DFT results

DFT (PBEsol) run on PtNiGeSi [No. 31], (100) face, slab thickness = 3.5 Å finished: density of states within about 0.2 eV of the Fermi level = 0.640 states/eV per atom
PBE+D3 run on Sn3Ge3N8 [No. 146], neutral oxygen interstitial, pure-element reservoirs, 28-atom supercell (remark: doubtful: it includes the strain energy of another functional's geometry) finished: defect formation energy = -0.32 eV